Relaxed structures from a DFT study of Ni(iPr-dad) adsorbed on Al-terminated Ni2Al3(10-11)

They can include metastable forms and reference structures, such as a clean host or a free molecule. Learned potentials proposed many of the starting structures, and made any amorphous part.

A slab (Al96C8H16N2Ni49), relaxed in rev-vdW-DF2 with the first 80 atoms held:
171
Lattice="14.4624 0 0 -5.5086 13.3723 0 0 0 27.5" pbc="T T F"
Al 3.022 0.398 6
Al 11.372 2.069 6
Al 5.26 3.741 6
Al -0.852 5.412 6
Al 7.498 7.084 6
Al 1.386 8.755 6
Al 9.737 10.427 6
Al 3.625 12.099 6
Al 5.679 1.039 6.108
Al 8.526 1.554 6.054
Al -0.432 2.711 6.108
Al 2.414 3.226 6.054
Al 7.918 4.382 6.108
Al 10.764 4.897 6.054
Al 1.806 6.054 6.108
Al 4.652 6.569 6.054
Al 10.156 7.725 6.108
Al -1.46 8.24 6.054
Al 4.044 9.397 6.108
Al 6.891 9.912 6.054
Al -2.068 11.068 6.108
Al 0.779 11.583 6.054
Al 6.283 12.74 6.108
Al -5.333 13.255 6.054
Ni 1.365 1.507 7.418
Ni 9.716 3.178 7.418
Ni 3.604 4.85 7.418
Ni -2.508 6.521 7.418
Ni 5.842 8.193 7.418
Ni -0.27 9.864 7.418
Ni 8.081 11.536 7.418
Ni 1.969 13.207 7.418
Ni 10.133 0.478 7.528
Ni 4.022 2.149 7.528
Ni 12.372 3.821 7.528
Ni 6.26 5.492 7.528
Ni 0.148 7.164 7.528
Ni 8.498 8.835 7.528
Ni 2.386 10.507 7.528
Ni -3.725 12.178 7.528
Al 5.819 0.945 8.839
Al -0.292 2.617 8.839
Al 8.058 4.288 8.839
Al 1.946 5.96 8.839
Al 10.296 7.631 8.839
Al 4.184 9.303 8.839
Al -1.928 10.974 8.839
Al 6.423 12.646 8.839
Al 2.973 0.43 8.892
Al 8.477 1.587 8.946
Al 11.324 2.102 8.892
Al 2.365 3.258 8.946
Al 5.212 3.773 8.892
Al 10.716 4.929 8.946
Al -0.9 5.445 8.892
Al 4.604 6.601 8.946
Al 7.45 7.116 8.892
Al -1.508 8.273 8.946
Al 1.338 8.788 8.892
Al 6.843 9.944 8.946
Al 9.689 10.459 8.892
Al 0.73 11.616 8.946
Al 3.577 12.131 8.892
Al -5.381 13.287 8.946
Ni 10.275 0.383 10.257
Ni 4.163 2.054 10.257
Ni 12.514 3.726 10.257
Ni 6.402 5.397 10.257
Ni 0.29 7.069 10.257
Ni 8.64 8.74 10.257
Ni 2.529 10.412 10.257
Ni -3.583 12.083 10.257
Ni 12.932 1.025 10.366
Ni 6.82 2.696 10.366
Ni 0.708 4.368 10.366
Ni 9.058 6.04 10.366
Ni 2.946 7.711 10.366
Ni -3.166 9.383 10.366
Ni 5.185 11.054 10.366
Ni -0.927 12.726 10.366
Al 8.611 1.5 11.649
Al 10.851 4.834 11.636
Al -1.376 8.187 11.65
Al 6.967 9.851 11.642
Al 0.86 11.52 11.64
Al -5.253 13.198 11.641
Al 5.808 0.95 11.694
Al -0.321 2.632 11.712
Al 2.511 3.187 11.655
Al 1.93 5.971 11.727
Al 4.753 6.493 11.71
Al 10.281 7.65 11.703
Al 4.172 9.309 11.69
Al -1.957 10.987 11.713
Al 6.398 12.668 11.718
Al 2.937 0.457 11.781
Al 11.29 2.123 11.773
Al 5.184 3.788 11.838
Al 8.009 4.319 11.752
Al -0.938 5.473 11.767
Al 7.422 7.145 11.813
Al 1.297 8.812 11.772
Al 9.65 10.481 11.78
Al 3.54 12.153 11.77
Ni 9.252 5.922 13.139
Ni 13.118 0.9 13.207
Ni 6.986 2.583 13.205
Ni 0.857 4.251 13.176
Ni 3.097 7.603 13.191
Ni -3.006 9.264 13.211
Ni 5.358 10.96 13.174
Ni -0.749 12.593 13.19
Ni 1.279 1.573 13.27
Ni 9.646 3.224 13.274
Ni 3.562 4.927 13.33
Ni -2.587 6.582 13.263
Ni 5.724 8.252 13.261
Ni -0.369 9.919 13.278
Ni 7.998 11.578 13.286
Ni 1.894 13.244 13.253
Al 5.633 1.067 14.413
Al 8.749 1.397 14.44
Al 2.645 3.102 14.433
Al 11.013 4.738 14.427
Al -1.233 8.077 14.444
Al 3.948 9.482 14.415
Al 7.124 9.699 14.414
Al 1.071 11.381 14.414
Al -5.025 13.057 14.412
Al 3.072 0.451 14.493
Al 11.387 2.049 14.482
Al -0.502 2.759 14.474
Al -0.836 5.414 14.471
Al 1.764 6.049 14.5
Al 7.458 6.998 14.546
Al 10.049 7.736 14.459
Al 1.368 8.706 14.477
Al 9.728 10.381 14.5
Al -2.172 11.146 14.462
Al 3.66 12.121 14.482
Al 6.236 12.774 14.483
Al 7.961 4.396 14.557
Al 5.291 3.737 14.675
Al 4.717 6.575 14.702
Ni 6.386 5.418 15.951
H 6.884 2.357 16.723
N 5.408 3.818 16.69
N 4.807 6.53 16.653
H 5.629 8.437 16.743
H 3.126 8.603 17.227
H 4.65 1.256 17.291
C 4.24 4.295 17.322
C 3.936 5.61 17.293
C 6.185 2.807 17.458
C 5.13 7.748 17.452
H 3.003 5.977 17.734
H 3.554 3.578 17.788
C 5.33 1.682 18.046
C 3.891 8.455 18.007
H 7.701 4.229 18.092
H 7.051 7 18.136
H 5.984 0.875 18.409
H 4.173 9.446 18.393
C 7.024 3.485 18.542
C 6.125 7.416 18.564
H 3.437 7.892 18.836
H 4.729 2.029 18.899
H 7.63 2.746 19.089
H 6.382 8.317 19.141
H 6.373 4.002 19.265
H 5.696 6.673 19.255

A slab (Al96C8H16N2Ni49), relaxed in rev-vdW-DF2 with the first 80 atoms held:
171
Lattice="14.4624 0 0 -5.5086 13.3723 0 0 0 27.5" pbc="T T F"
Al 3.022 0.398 6
Al 11.372 2.069 6
Al 5.26 3.741 6
Al -0.852 5.412 6
Al 7.498 7.084 6
Al 1.386 8.755 6
Al 9.737 10.427 6
Al 3.625 12.099 6
Al 5.679 1.039 6.108
Al 8.526 1.554 6.054
Al -0.432 2.711 6.108
Al 2.414 3.226 6.054
Al 7.918 4.382 6.108
Al 10.764 4.897 6.054
Al 1.806 6.054 6.108
Al 4.652 6.569 6.054
Al 10.156 7.725 6.108
Al -1.46 8.24 6.054
Al 4.044 9.397 6.108
Al 6.891 9.912 6.054
Al -2.068 11.068 6.108
Al 0.779 11.583 6.054
Al 6.283 12.74 6.108
Al -5.333 13.255 6.054
Ni 1.365 1.507 7.418
Ni 9.716 3.178 7.418
Ni 3.604 4.85 7.418
Ni -2.508 6.521 7.418
Ni 5.842 8.193 7.418
Ni -0.27 9.864 7.418
Ni 8.081 11.536 7.418
Ni 1.969 13.207 7.418
Ni 10.133 0.478 7.528
Ni 4.022 2.149 7.528
Ni 12.372 3.821 7.528
Ni 6.26 5.492 7.528
Ni 0.148 7.164 7.528
Ni 8.498 8.835 7.528
Ni 2.386 10.507 7.528
Ni -3.725 12.178 7.528
Al 5.819 0.945 8.839
Al -0.292 2.617 8.839
Al 8.058 4.288 8.839
Al 1.946 5.96 8.839
Al 10.296 7.631 8.839
Al 4.184 9.303 8.839
Al -1.928 10.974 8.839
Al 6.423 12.646 8.839
Al 2.973 0.43 8.892
Al 8.477 1.587 8.946
Al 11.324 2.102 8.892
Al 2.365 3.258 8.946
Al 5.212 3.773 8.892
Al 10.716 4.929 8.946
Al -0.9 5.445 8.892
Al 4.604 6.601 8.946
Al 7.45 7.116 8.892
Al -1.508 8.273 8.946
Al 1.338 8.788 8.892
Al 6.843 9.944 8.946
Al 9.689 10.459 8.892
Al 0.73 11.616 8.946
Al 3.577 12.131 8.892
Al -5.381 13.287 8.946
Ni 10.275 0.383 10.257
Ni 4.163 2.054 10.257
Ni 12.514 3.726 10.257
Ni 6.402 5.397 10.257
Ni 0.29 7.069 10.257
Ni 8.64 8.74 10.257
Ni 2.529 10.412 10.257
Ni -3.583 12.083 10.257
Ni 12.932 1.025 10.366
Ni 6.82 2.696 10.366
Ni 0.708 4.368 10.366
Ni 9.058 6.04 10.366
Ni 2.946 7.711 10.366
Ni -3.166 9.383 10.366
Ni 5.185 11.054 10.366
Ni -0.927 12.726 10.366
Al 10.842 4.836 11.647
Al 4.741 6.52 11.634
Al -1.38 8.189 11.649
Al 6.976 9.858 11.647
Al -5.256 13.196 11.638
Al 8.601 1.469 11.691
Al -0.323 2.637 11.709
Al 2.49 3.167 11.654
Al 5.158 3.82 11.722
Al 8.032 4.304 11.718
Al 1.907 5.978 11.707
Al 10.271 7.648 11.719
Al 1.286 8.82 11.742
Al 4.157 9.323 11.717
Al -1.942 11.001 11.725
Al 0.878 11.533 11.71
Al 6.394 12.663 11.722
Al 2.921 0.449 11.759
Al 5.766 0.975 11.763
Al 11.283 2.125 11.772
Al -0.939 5.468 11.782
Al 7.42 7.137 11.778
Al 9.658 10.484 11.782
Al 3.547 12.151 11.803
Ni 13.116 0.899 13.19
Ni 6.964 2.6 13.177
Ni 0.877 4.254 13.22
Ni 3.497 4.92 13.238
Ni 9.245 5.915 13.205
Ni 3.125 7.583 13.151
Ni -2.992 9.266 13.201
Ni 5.364 10.931 13.208
Ni 1.862 13.236 13.237
Ni 1.267 1.578 13.251
Ni 9.623 3.204 13.295
Ni -2.588 6.579 13.29
Ni 5.77 8.237 13.27
Ni -0.343 9.95 13.299
Ni 8.007 11.587 13.277
Ni -0.743 12.642 13.269
Al 3.06 0.456 14.445
Al 2.664 3.068 14.448
Al 5.243 3.748 14.373
Al 11.054 4.679 14.416
Al 4.887 6.399 14.428
Al -1.17 8.082 14.424
Al 1.453 8.796 14.404
Al 7.151 9.732 14.435
Al -5.035 13.076 14.414
Al 8.689 1.415 14.547
Al 11.348 1.988 14.481
Al -0.543 2.761 14.456
Al 7.849 4.416 14.469
Al -0.828 5.419 14.5
Al 1.739 6.129 14.468
Al 7.508 7.05 14.49
Al 10.086 7.767 14.48
Al 4.01 9.4 14.483
Al 9.751 10.409 14.499
Al -2.163 11.142 14.47
Al 3.634 12.048 14.534
Al 6.242 12.755 14.493
Al 5.746 1.084 14.678
Al 0.87 11.445 14.727
Ni 2.029 13.194 15.859
N 6.1 1.032 16.625
H 7.039 2.887 16.656
N 0.953 11.651 16.685
H 2.383 10.157 16.871
H 4.571 3.223 17.204
H 0.094 9.12 17.241
C 5.168 0.204 17.3
C -0.173 12.239 17.309
C 6.518 2.242 17.39
C 1.643 10.635 17.536
H 4.287 0.662 17.761
H -0.913 11.591 17.792
H 8.403 1.374 18.034
C 5.35 3.045 17.964
C 0.707 9.541 18.055
H 5.715 4.024 18.31
H 3.14 12.023 18.274
C 7.523 1.868 18.478
H 1.301 8.72 18.484
C 2.402 11.311 18.676
H 4.886 2.54 18.824
H 0.033 9.908 18.844
H 7.862 2.765 19.019
H 7.069 1.177 19.205
H 2.934 10.563 19.284
H 1.712 11.862 19.335

A slab (Al96C8H16N2Ni49), relaxed in rev-vdW-DF2 with the first 80 atoms held:
171
Lattice="14.4624 0 0 -5.5086 13.3723 0 0 0 27.5" pbc="T T F"
Al 3.022 0.398 6
Al 11.372 2.069 6
Al 5.26 3.741 6
Al -0.852 5.412 6
Al 7.498 7.084 6
Al 1.386 8.755 6
Al 9.737 10.427 6
Al 3.625 12.099 6
Al 5.679 1.039 6.108
Al 8.526 1.554 6.054
Al -0.432 2.711 6.108
Al 2.414 3.226 6.054
Al 7.918 4.382 6.108
Al 10.764 4.897 6.054
Al 1.806 6.054 6.108
Al 4.652 6.569 6.054
Al 10.156 7.725 6.108
Al -1.46 8.24 6.054
Al 4.044 9.397 6.108
Al 6.891 9.912 6.054
Al -2.068 11.068 6.108
Al 0.779 11.583 6.054
Al 6.283 12.74 6.108
Al -5.333 13.255 6.054
Ni 1.365 1.507 7.418
Ni 9.716 3.178 7.418
Ni 3.604 4.85 7.418
Ni -2.508 6.521 7.418
Ni 5.842 8.193 7.418
Ni -0.27 9.864 7.418
Ni 8.081 11.536 7.418
Ni 1.969 13.207 7.418
Ni 10.133 0.478 7.528
Ni 4.022 2.149 7.528
Ni 12.372 3.821 7.528
Ni 6.26 5.492 7.528
Ni 0.148 7.164 7.528
Ni 8.498 8.835 7.528
Ni 2.386 10.507 7.528
Ni -3.725 12.178 7.528
Al 5.819 0.945 8.839
Al -0.292 2.617 8.839
Al 8.058 4.288 8.839
Al 1.946 5.96 8.839
Al 10.296 7.631 8.839
Al 4.184 9.303 8.839
Al -1.928 10.974 8.839
Al 6.423 12.646 8.839
Al 2.973 0.43 8.892
Al 8.477 1.587 8.946
Al 11.324 2.102 8.892
Al 2.365 3.258 8.946
Al 5.212 3.773 8.892
Al 10.716 4.929 8.946
Al -0.9 5.445 8.892
Al 4.604 6.601 8.946
Al 7.45 7.116 8.892
Al -1.508 8.273 8.946
Al 1.338 8.788 8.892
Al 6.843 9.944 8.946
Al 9.689 10.459 8.892
Al 0.73 11.616 8.946
Al 3.577 12.131 8.892
Al -5.381 13.287 8.946
Ni 10.275 0.383 10.257
Ni 4.163 2.054 10.257
Ni 12.514 3.726 10.257
Ni 6.402 5.397 10.257
Ni 0.29 7.069 10.257
Ni 8.64 8.74 10.257
Ni 2.529 10.412 10.257
Ni -3.583 12.083 10.257
Ni 12.932 1.025 10.366
Ni 6.82 2.696 10.366
Ni 0.708 4.368 10.366
Ni 9.058 6.04 10.366
Ni 2.946 7.711 10.366
Ni -3.166 9.383 10.366
Ni 5.185 11.054 10.366
Ni -0.927 12.726 10.366
Al 8.61 1.515 11.645
Al 2.497 3.173 11.64
Al 6.973 9.876 11.648
Al -5.244 13.205 11.636
Al 5.814 0.965 11.72
Al 11.283 2.114 11.741
Al -0.325 2.639 11.739
Al 10.865 4.83 11.666
Al 1.915 5.971 11.709
Al 4.721 6.491 11.672
Al 7.371 7.173 11.675
Al -1.398 8.176 11.659
Al 4.137 9.335 11.714
Al -1.959 10.98 11.734
Al 0.857 11.529 11.657
Al 6.403 12.662 11.706
Al 2.948 0.452 11.789
Al 5.183 3.776 11.837
Al 7.989 4.328 11.776
Al -0.93 5.474 11.771
Al 10.26 7.676 11.752
Al 1.281 8.811 11.771
Al 9.661 10.494 11.789
Al 3.538 12.171 11.774
Ni 9.223 5.947 13.071
Ni 13.136 0.886 13.192
Ni 9.663 3.233 13.22
Ni 0.894 4.23 13.207
Ni 3.082 7.612 13.17
Ni 5.716 8.265 13.209
Ni 5.344 10.953 13.195
Ni -0.751 12.621 13.215
Ni 1.316 1.557 13.29
Ni 7.047 2.606 13.259
Ni 3.515 4.924 13.259
Ni -2.594 6.54 13.278
Ni -3.004 9.214 13.3
Ni -0.371 9.917 13.295
Ni 7.987 11.582 13.271
Ni 1.883 13.275 13.291
Al 7.438 7.039 14.285
Al 8.854 1.378 14.407
Al 11.453 2.12 14.412
Al 2.802 3.043 14.404
Al -1.162 7.999 14.421
Al 7.095 9.723 14.435
Al 1.017 11.423 14.441
Al -5.018 13.014 14.403
Al 3.056 0.386 14.516
Al 5.59 1.179 14.457
Al -0.425 2.695 14.52
Al -0.888 5.309 14.465
Al 1.709 6.098 14.463
Al 4.77 6.502 14.538
Al 1.408 8.766 14.487
Al 4 9.423 14.502
Al 9.676 10.287 14.496
Al -2.19 11.12 14.479
Al 3.621 12.073 14.487
Al 6.195 12.813 14.454
Al 5.471 3.936 14.569
Al 10.907 4.77 14.575
Al 10.119 7.579 14.648
Al 8.215 4.458 14.756
Ni 6.525 5.645 15.926
N 9.723 4.991 16.152
C 9.819 6.414 16.534
H 9.965 3.039 16.801
H 10.773 6.635 17.038
H 5.893 8.245 17.009
N 7.453 6.874 17.117
C 8.74 7.109 17.194
C 9.912 4.032 17.294
H 12.081 4.306 17.346
H 7.778 3.858 17.733
C 6.493 7.772 17.814
H 9.078 7.991 17.755
C 11.23 4.239 18.042
H 5.084 6.122 18.016
H 7.719 9.576 18.05
C 8.733 4.004 18.265
C 5.548 6.902 18.645
H 11.411 3.386 18.713
H 11.207 5.149 18.66
C 7.103 8.891 18.652
H 8.662 4.943 18.835
H 8.862 3.179 18.982
H 4.742 7.511 19.079
H 6.286 9.482 19.089
H 6.094 6.402 19.46
H 7.714 8.499 19.48

A slab (Al96C8H16N2Ni49), relaxed in rev-vdW-DF2 with the first 80 atoms held:
171
Lattice="14.4624 0 0 -5.5086 13.3723 0 0 0 27.5" pbc="T T F"
Al 3.022 0.398 6
Al 11.372 2.069 6
Al 5.26 3.741 6
Al -0.852 5.412 6
Al 7.498 7.084 6
Al 1.386 8.755 6
Al 9.737 10.427 6
Al 3.625 12.099 6
Al 5.679 1.039 6.108
Al 8.526 1.554 6.054
Al -0.432 2.711 6.108
Al 2.414 3.226 6.054
Al 7.918 4.382 6.108
Al 10.764 4.897 6.054
Al 1.806 6.054 6.108
Al 4.652 6.569 6.054
Al 10.156 7.725 6.108
Al -1.46 8.24 6.054
Al 4.044 9.397 6.108
Al 6.891 9.912 6.054
Al -2.068 11.068 6.108
Al 0.779 11.583 6.054
Al 6.283 12.74 6.108
Al -5.333 13.255 6.054
Ni 1.365 1.507 7.418
Ni 9.716 3.178 7.418
Ni 3.604 4.85 7.418
Ni -2.508 6.521 7.418
Ni 5.842 8.193 7.418
Ni -0.27 9.864 7.418
Ni 8.081 11.536 7.418
Ni 1.969 13.207 7.418
Ni 10.133 0.478 7.528
Ni 4.022 2.149 7.528
Ni 12.372 3.821 7.528
Ni 6.26 5.492 7.528
Ni 0.148 7.164 7.528
Ni 8.498 8.835 7.528
Ni 2.386 10.507 7.528
Ni -3.725 12.178 7.528
Al 5.819 0.945 8.839
Al -0.292 2.617 8.839
Al 8.058 4.288 8.839
Al 1.946 5.96 8.839
Al 10.296 7.631 8.839
Al 4.184 9.303 8.839
Al -1.928 10.974 8.839
Al 6.423 12.646 8.839
Al 2.973 0.43 8.892
Al 8.477 1.587 8.946
Al 11.324 2.102 8.892
Al 2.365 3.258 8.946
Al 5.212 3.773 8.892
Al 10.716 4.929 8.946
Al -0.9 5.445 8.892
Al 4.604 6.601 8.946
Al 7.45 7.116 8.892
Al -1.508 8.273 8.946
Al 1.338 8.788 8.892
Al 6.843 9.944 8.946
Al 9.689 10.459 8.892
Al 0.73 11.616 8.946
Al 3.577 12.131 8.892
Al -5.381 13.287 8.946
Ni 10.275 0.383 10.257
Ni 4.163 2.054 10.257
Ni 12.514 3.726 10.257
Ni 6.402 5.397 10.257
Ni 0.29 7.069 10.257
Ni 8.64 8.74 10.257
Ni 2.529 10.412 10.257
Ni -3.583 12.083 10.257
Ni 12.932 1.025 10.366
Ni 6.82 2.696 10.366
Ni 0.708 4.368 10.366
Ni 9.058 6.04 10.366
Ni 2.946 7.711 10.366
Ni -3.166 9.383 10.366
Ni 5.185 11.054 10.366
Ni -0.927 12.726 10.366
Al 8.611 1.506 11.642
Al 2.491 3.17 11.633
Al 4.742 6.516 11.642
Al 6.972 9.856 11.65
Al 0.86 11.527 11.644
Al -5.242 13.2 11.642
Al 5.793 0.957 11.714
Al 8.049 4.296 11.688
Al 10.877 4.832 11.705
Al 1.939 5.968 11.692
Al 10.284 7.64 11.723
Al -1.387 8.161 11.653
Al 4.162 9.327 11.713
Al -1.955 10.995 11.717
Al 6.399 12.655 11.704
Al 2.941 0.454 11.776
Al 11.287 2.117 11.815
Al -0.341 2.651 11.753
Al 5.177 3.798 11.773
Al 7.412 7.145 11.77
Al 1.3 8.807 11.786
Al 9.648 10.483 11.768
Al 3.539 12.159 11.779
Al -0.918 5.46 11.851
Ni 13.107 0.897 13.142
Ni 6.972 2.572 13.175
Ni 0.886 4.251 13.202
Ni 9.219 5.942 13.184
Ni 3.133 7.605 13.183
Ni -2.997 9.283 13.18
Ni 5.357 10.953 13.214
Ni -0.746 12.601 13.206
Ni 1.287 1.553 13.279
Ni 9.618 3.259 13.254
Ni 3.54 4.909 13.254
Ni -2.588 6.525 13.326
Ni 5.755 8.264 13.277
Ni -0.358 9.915 13.274
Ni 7.993 11.587 13.265
Ni 1.893 13.272 13.29
Al 8.814 1.418 14.414
Al 2.699 3.036 14.386
Al 7.82 4.434 14.412
Al 1.755 6.102 14.405
Al 4.932 6.391 14.422
Al -1.243 8.062 14.426
Al 7.139 9.758 14.443
Al 1.068 11.384 14.419
Al -5.118 13.097 14.442
Al 3.021 0.354 14.487
Al 5.599 1.087 14.469
Al 5.273 3.73 14.488
Al 7.533 7.11 14.473
Al 10.143 7.763 14.494
Al 1.371 8.706 14.511
Al 3.944 9.46 14.467
Al 9.75 10.422 14.47
Al -2.121 11.094 14.489
Al 3.657 12.121 14.496
Al 6.227 12.837 14.461
Al 11.437 2.141 14.558
Al -0.44 2.682 14.559
Al 10.794 4.818 14.676
Al -0.815 5.387 14.731
Ni 12.484 3.748 15.986
H 1.722 4.412 16.393
N 10.801 4.78 16.622
H 9.375 3.274 16.742
N -0.939 5.291 16.783
H 8.224 5.511 17.186
C 11.26 5.991 17.195
C -1.877 6.242 17.246
H 0.798 3.166 17.279
C 9.811 4.021 17.434
C 1.247 4.17 17.358
H 10.533 6.727 17.556
C 0.198 5.199 17.748
H -1.496 7.188 17.658
H 0.684 6.199 17.779
C 8.673 4.888 17.976
H 2.043 4.142 18.117
H 11.271 2.58 18.15
H 7.88 4.246 18.387
C 10.511 3.264 18.563
H 9.018 5.551 18.785
H 9.789 2.67 19.145
H -0.783 3.864 19.148
H 11.01 3.969 19.246
C -0.311 4.859 19.154
H -1.052 5.586 19.513
H 0.528 4.842 19.865
